DFT results

compound & case & method & remark & log10 of the forward rate constant in s⁻¹ (200 °C) & log10 of the forward rate constant in s⁻¹ (300 °C) & log10 of the forward rate constant in s⁻¹ (400 °C) & log10 of the backward rate constant in s⁻¹ (300 °C, per site at unit coverages) \\
\hline
C₂H₄* dissociation to CH₂CH* + H* on O/Mo(110) with 8.0 O atoms/nm² & supercell area of 1.12 nm² & harmonic transition-state theory on r²SCAN+rVV10//rev-vdW-DF2 & the same calculation in rev-vdW-DF2 missed its lab check on clean surfaces' barriers; the layer rearranges into a higher form than its reference, and a lower one may exist & 6.3 & 7.5 & 8.3 & 7.2 \\
elementary step Ti(NH₂)Br₃* → TiBr₃* + NH₂* on TiN(100) with mixed N/Ti termination & - & harmonic transition-state theory on RPBE//rev-vdW-DF2 & - & -2.9 & 0.0 & 2.1 & 9.7 \\